Simulation summary

otherwise clean Ge(001)-2×1, reaction Br* + H* → HBr(g) (recombinative desorption) at the two atoms of one dimer (Ge-Br and Sn-H), 2.56 nm² cell | rev-vdW-DF2//r²SCAN+rVV10 (remark: r2SCAN+rVV10 missed its lab check on barriers) | activation barrier: 1.17 eV | reverse barrier (from the adsorbed products): 0.06 eV | overall barrier (largest rise from any state to a later one, desorption included): 1.41 eV
second transition state in the aqueous cleavage of the Si-H bond of Si(SiH3)3-H (a cluster model of silicon) by OH⁻, 2 further explicit waters, etchant at 1 mol/L, associative path; at this point: Si-H breaks | B3LYP-D4/C-PCM | Si-H distance (bond to the leaving group): 2.299 Å | magnitude of the imaginary frequency: 80 cm-1
trigonal Nb₂N in P-31m, trigonal, interstitial O diffusion, 1 bar O₂ atmosphere, fastest transport direction, lying in the (001) plane, ideal dilute solution assumed, compound formation excluded | PBEsol + harmonic transition-state theory on rescaled r²SCAN geometries and vibrations (remark: not checked against measurements; beyond the dilute limit, so only a formal value) | log10 of the permeability in atoms/(m s) (100 °C): 27.1 | log10 of the permeability in atoms/(m s) (400 °C): 22.9 | log10 of the permeability in atoms/(m s) (800 °C): 20.9
HCOO on MeCp-covered Ir(211) (MeCp coverage 1.6 nm⁻²), 1.82 nm² of surface per periodic cell | r²SCAN+rVV10//rev-vdW-DF2 (remark: the same calculation in rev-vdW-DF2 missed its lab check on clean surfaces; the clean surface's cell may differ in width) | change in adsorption energy from the clean surface (positive if weaker): -0.01 eV
alpha-quartz SiO₂ in P3₂21, trigonal, Zr_Si–V_O complex, net spin moment: 0 μB for charge 0, 1 μB for charge -1 | DFT (r2SCAN) (remark: such values missed their lab check) | relaxation energy (charge 0, from the geometry of charge -1): 1.04 eV | Huang Rhys factor (charge 0, from the geometry of charge -1): 24 | effective phonon energy (charge 0, along the 0/-1 configuration coordinate): 33 meV | relaxation energy (charge -1, from the geometry of charge 0): 1.01 eV | Huang Rhys factor (charge -1, from the geometry of charge 0): 23 | effective phonon energy (charge -1, along the 0/-1 configuration coordinate): 33 meV
monoclinic ZrO₂, W_Zr, charge -1, spin 3/2, about C1 symmetry, nucleus: O with 2 Zr at 2.04 to 2.13 Å and 1 W at 2.12 Å, 2.12 Å from the atom with the most spin | DD-PBE0 on HSE06 geometries | isotropic ¹⁷O hyperfine coupling a: 2.35 MHz | axial ¹⁷O hyperfine coupling b (A∥ = a + 2b): 1.17 MHz | quadrupole coupling eQVzz/h of ¹⁷O: -2.19 MHz | net spin on the atom (in its Voronoi cell): 0.082 electrons
reaction CHCHCHCHCHCHO* + O* → CHCHCCHCHCHO* + OH* on the Rh(100) surface | harmonic transition-state theory on r²SCAN+rVV10//rev-vdW-DF2 (remark: the same calculation in rev-vdW-DF2 missed its lab check on barriers) | log10 of the forward rate constant in s⁻¹ (200 °C, per site at unit coverages): -3.0 | log10 of the forward rate constant in s⁻¹ (300 °C, per site at unit coverages): -0.2 | log10 of the forward rate constant in s⁻¹ (400 °C, per site at unit coverages): 1.8 | log10 of the backward rate constant in s⁻¹ (300 °C, per site at unit coverages): -3.1
partially F-exchanged GaN(10-10) (4.1 NH₂ per nm² replaced by F), originally with one NH₂ on each top Ga and one H on each top N, simulation cell with a 0.99 nm² cross-section parallel to the surface | RPBE//r²SCAN+rVV10 | shift of the vacuum level from the unmodified surface (against the potential deep in the slab): 1.46 eV
O vacancy near the interface of amorphous Al₂O₃ on single-layer MoS₂, site in the amorphous Al₂O₃ film, 4.8 Å off interface 2, CN = 3 (Al) | HISS (remark: one site in one model; a lower structure may be missing; the same calculation in HSE06 missed its lab check) | effective correlation energy U (charge +1): 0.11 eV
the gas-phase dissociation Zr(OMe)4(OMe2)⁺ → Zr(OMe)3(OMe2) + OCH3⁺ (rearranged) | ωB97M-V//ωB97X-D3(BJ) (remark: not checked against measurements) | dissociation energy at 0 K: 3.92 eV
wurtzite ZnO, N_O–S_O complex, charge 0, spin 1/2, about Cs symmetry, nucleus: Zn with 3 O at 1.96 to 1.99 Å and 1 N at 1.97 Å, 1.97 Å from the atom with the most spin, mean of 2 alike | DD-PBE0 on HSE06 geometries | quadrupole coupling eQVzz/h of ⁶⁷Zn: 6.23 MHz | net spin on the atom (in its Voronoi cell): 0.028 electrons
amorphous Si3N4 with 4.3 NH2 and 4.3 NH per nm², band of the rock of NH2 bonded to Si (3 modes per cell) at the reacting site before the step N-H* + Hf(NMe2)4 → N-Hf(NMe2)3* + HNMe2, 1.2 nm² cell | DFT-PBEsol (remark: not checked against measurements; one small patch, and a learned potential made the glass) | infrared intensity (per cell, field normal to the surface): 8.2 km/mol
rutile GeO₂, Al_Ge–Ga_Ge complex, charge -1, spin 1/2, about Cs symmetry, nucleus: O with 2 Ge at 1.86 to 1.87 Å and 1 Al at 1.88 Å, 2.67 Å from the atom with the most spin, mean of 2 alike | PBEsol on HSE06 geometries | isotropic ¹⁷O hyperfine coupling a: -2.17 MHz | axial ¹⁷O hyperfine coupling b (A∥ = a + 2b): -6.42 MHz | quadrupole coupling eQVzz/h of ¹⁷O: 5.82 MHz | net spin on the atom (in its Voronoi cell): 0.038 electrons
a-InGaO (In:Ga = 1:1), Ga atom (bonded to 4 O; 3.49 Å from the defect) at an O vacancy (charge +2; the missing O was bonded to 3 In and 1 Ga; nearest metals In at 2.0 Å, In at 2.1 Å, Ga at 2.3 Å, In at 2.5 Å and Ga at 3.3 Å) | DFT (r2SCAN) (remark: not checked against measurements; a learned potential made the glass; without the cell's charged background, about 0.2 eV higher per unit of positive charge; with the core hole its sign may differ) | initial-state Ga 1s binding-energy shift (relative to its element's mean in the defect-free film): 0.13 eV | initial-state Ga 1s binding-energy shift (relative to the same atom without the defect): 0.12 eV
silicon-containing Σ = 13 (510)[001] symmetrical tilt boundary in body-centred cubic W, at interstitial sites, 3.91 atoms nm⁻² of solute | DFT (r2SCAN) | shortest Si-W distance: 2.50 Å | Bader charge of the Si solute: -0.57 e | expansion normal to the boundary, relative to the clean one: 0.33 Å
GeO₂-on-germanium system with (001) substrate orientation, Ge atom (bonded to 1 O at 1.76 Å and 3 Ge at 2.52 to 2.67 Å; 1.4 Å from the defect's centre; 1.4 Å into the Ge from the interface) at an O vacancy (charge 0; 0.9 Å into the Ge from the interface) in a stack | hybrid DFT (HSE06) (remark: one small model of the interface) | intrinsic-atomic-orbital (IAO) charge of Ge (ground state): 0.50 e
a-InGaO (In:Ga = 2:1), In atom (bonded to 5 O; 3.42 Å from the defect) at interstitial H (charge -1; as H on metal; nearest metals Ga at 1.6 Å, In at 2.5 Å, In at 2.8 Å, In at 3.0 Å and Ga at 3.2 Å) | HSE06 on r²SCAN geometries (remark: such values missed their lab check, which had only other elements; a learned potential made the glass; usually not the lowest form at this charge) | quadrupole coupling C_Q of ¹¹⁵In: -130 MHz
monoclinic HfO₂ in P2₁/c, monoclinic, Br_O, charge +2, spin 1/2, on the O site with 3 Hf at a mean 2.08 Å, about C1 symmetry, nucleus: O with 4 Hf at 2.17 to 2.28 Å, 4.89 Å from the atom with the most spin | hybrid DFT (HSE06) (remark: this charge is never the stable one) | isotropic ¹⁷O hyperfine coupling a: -7.17 MHz | axial ¹⁷O hyperfine coupling b (A∥ = a + 2b): -4.22 MHz | quadrupole coupling eQVzz/h of ¹⁷O: -0.68 MHz | field-gradient asymmetry η: 0.39 | net spin on the atom (in its Voronoi cell): 0.026 electrons | net s spin on the atom (in its PAW sphere): 0.001 electrons
single Si atom on suspended single-layer h-BN containing a double vacancy | HSE06-D3(BJ) on r²SCAN+rVV10 geometries (remark: barely checked against measurements; bonds of the sheet break open) | energy relative to an adatom on the pristine sheet (at its deepest site): -8.79 eV
Ta((CH₃)₃CN)(N(CH₃)₂)3 + Si₂H₆ → Ta(SiH₃NC(CH₃)₃)(N(CH₃)₂)3(SiH₃) (addition, gas phase) | PW6B95-D3(BJ)//ωB97X-D3(BJ) (remark: not checked against measurements; a lower saddle may exist) | activation enthalpy at 298 K (from separated reactants, singlet path): 97.6 kJ/mol
H-passivated Si(100)-(2×1), each dimer atom bonded to one H, reaction Si-H* + Fe(iPr-amd)2 → Si-Fe(iPr-amd)* + HiPr-amd (ligand exchange on a hydrogen-ended surface; iPr-amd = N,N'-diisopropylacetamidinato), cell cross-section 1.18 nm² parallel to the surface | r²SCAN+rVV10 (remark: crowded by its periodic images) | H-N distance at the transition state (a bond that the reaction forms): 1.56 Å | Fe-Si distance at the transition state (a bond that the reaction forms): 2.85 Å | Si-H distance at the transition state (a bond that the reaction breaks): 1.70 Å | Fe-N distance at the transition state (a bond that the reaction breaks, shorter of two): 1.97 Å | Fe-N distance at the transition state (a bond that the reaction breaks, longer of two): 2.91 Å | lower bound on the transition state's imaginary frequency: 936 cm-1
Zn(C2H5)2 adsorbed on Mo(110) precovered with 3.6 C2H5 per nm², 1.12 nm² cell | optB88-vdW//rev-vdW-DF2 (remark: the same calculation in rev-vdW-DF2 missed its lab check on clean surfaces; the layer rearranges into a higher form than its reference, and a lower one may exist; an adsorbed state may be short-lived) | adsorption energy (negative if bound): -1.48 eV
cluster of 2 In atoms on a single layer of 1T-HfS₂, unreacted on the surface | HSE06+D3(BJ)//r²SCAN+rVV10 (remark: the same calculation in r2SCAN+rVV10 missed its lab check; the program warned about an electronic state) | energy of the heaped or upright form less the flat-lying form: 1.34 eV
In vacancy near the interface of Al₂O₃ on an In-terminated InP(001) surface, 1.2 Å into the InP from interface 1, the upper cation-terminated (001) face of InP against Al₂O₃, site bonded to 2 O + 2 P | hybrid DFT (HSE06) (remark: one site in one model; shallow levels aren't counted; the defect moves or rebonds away from this site; includes a wider rearrangement of the stack; a charge may be bound only by the small cell) | stable charge with the Fermi level at the VBM of InP: 3 e | stable charge with the Fermi level at the CBM of InP: -1 e
amorphous InGaZnO4 of low density (5.24 g/cm³), O atom (neighbours Ga at 1.98 Å (which has 5 O), Ga at 2.05 Å (4 O), In at 2.08 Å (3 O); 2.33 Å from the defect) at an O vacancy with one H 2.5 Å away (charge 0; as H on metal; the missing O was bonded to 1 In, 1 Ga and 1 Zn; the metals nearest to the vacant site are In at 2.0 Å, Zn at 2.2 Å, In at 2.6 Å, Ga at 3.1 Å and Zn at 3.1 Å) | HSE06 on r²SCAN geometries (remark: a learned potential made the glass; this form is never the stable one in HSE06) | net s spin on the atom (in its PAW sphere): 0.003 electrons | net p spin on the atom (in its PAW sphere): 0.061 electrons
cubic RuSi in Pm-3m, cubic, vacancy-mediated migration of Pt, occupying the Ru lattice site, associated with a missing Ru atom | optB86b-vdW on r²SCAN geometries (remark: not checked against measurements; may not be converged with the cell's size) | solute-vacancy binding energy (positive if they attract): 0.36 eV
AlH(iPr-amd) adsorbed on Al-terminated NiAl(100), iPr-amd: N,N'-diisopropylacetamidinate | rev-vdW-DF2 | work function change on adsorption (one adsorbate per 1.49 nm²): -0.59 eV | highest harmonic wavenumber of the adsorbate: 3036 cm-1
gaseous MnCp(CO)2(NCMe), name: (acetonitrile)dicarbonyl(cyclopentadienyl)manganese | G0W0@ωB97X-D3(BJ)//ωB97X-D3(BJ) (remark: not checked against measurements) | binding energy of occupied level 7 (counted from the highest, with levels of like energy grouped): 12.9 eV | binding energy of occupied level 8 (counted from the highest, with levels of like energy grouped): 13.2 eV | binding energy of occupied level 9 (counted from the highest, with levels of like energy grouped): 13.3 eV | binding energy of occupied level 10 (counted from the highest, with levels of like energy grouped): 13.6 eV | binding energy of occupied level 11 (counted from the highest, with levels of like energy grouped): 13.7 eV | binding energy of occupied level 12 (counted from the highest, with levels of like energy grouped): 14.2 eV
a-GaZnO (Ga:Zn = 1:2), O atom (bonded to 1 Ga and 2 Zn at 1.87 to 1.92 Å), pristine, quenched model 5 | LAK on r²SCAN geometries (remark: such values missed their lab check; a learned potential made the glass) | quadrupole coupling C_Q of ¹⁷O: 4.43 MHz
a-GaZnO (Ga:Zn = 1:1), O atom (bonded to 1 Ga and 2 Zn; 3.11 Å from the defect) at an O vacancy (charge 0; the missing O was bonded to 1 Ga and 2 Zn; nearest metals Ga at 1.5 Å, Zn at 1.6 Å, Zn at 1.7 Å, Zn at 3.5 Å and Zn at 3.6 Å) | HSE06 on r²SCAN geometries (remark: such values missed their lab check; a learned potential made the glass) | quadrupole coupling C_Q of ¹⁷O: 5.60 MHz
a-InZnO (In:Zn = 1:1), O atom (neighbours In at 2.11 Å (which has 5 O), In at 2.12 Å (6 O), In at 2.15 Å (4 O); 2.46 Å from the defect) at interstitial H (charge -1; as H on metal; nearest metals In at 1.9 Å, In at 2.0 Å, In at 2.6 Å, In at 3.2 Å and In at 3.5 Å) | HSE06 on r²SCAN geometries (remark: such values missed their lab check; a learned potential made the glass; usually not the lowest form at this charge) | quadrupole coupling C_Q of ¹⁷O: 3.93 MHz | field-gradient asymmetry η: 0.39
F ligand detachment on Al-terminated Ni₂Al₃(10-11) (Al(CH₃CH(CH₂)CH₃)F → Al(CH₃CH(CH₂)CH₃) + F, all species adsorbed) | rev-vdW-DF2 | Al-F distance in the transition state (breaking bond): 2.96 Å | magnitude of the transition state's imaginary frequency (rigid slab): 60 cm-1 | net Bader charge on the adsorbate in the transition state: -1.05 e | zero-point correction to the forward barrier: -0.01 eV